First-principles data

Formula, Symmetry, System, Theory, Remark, Net spin on the atom (in its Voronoi cell) [electrons]
4H-SiC, P63mc, "Al on Si's site, 4H polytype, charge 0, spin 1/2, on the hexagonal site of Si, about C1 symmetry, nucleus: Si with 4 C at 1.86 to 1.90 Å, 4.83 Å from the atom with the most spin", r2SCAN on HSE06 geometries, the cell is far too small for this state; sensitive to the k-mesh, 0.004